{"compound": "cubic GaAs", "system": "gallium-site silicon complexed with an arsenic vacancy, charge +1, spin 1/2, about Cs symmetry, nucleus: As with 4 Ga at 2.45 to 2.46 Å, 6.18 Å from the atom with the most spin, mean of 2 alike", "method": "r2SCAN on HSE06 geometries", "remark": "this charge is never the stable one", "quadrupole coupling eQVzz/h of ⁷⁵As [MHz]": 9.70, "net spin on the atom (in its Voronoi cell) [electrons]": 0.017}